DFT results

(101) surface of α-cristobalite SiO2 with 4.9 Q³ silanols/nm², band of the Si-O stretch of OH bonded to Si (mixed with the bend of OH bonded to Si; motion of the slab's own bonds; the lower in wavenumber of 2 such; 2 modes per cell) at the reacting site after the step Ru(chd)(CO)3 → Ru(chd)(CO)2* + CO (chd = 1,3-cyclohexadiene), 1.6 nm² supercell by PBEsol (remark: the product may have lower forms) => average length of the stretching bonds 1.635 Å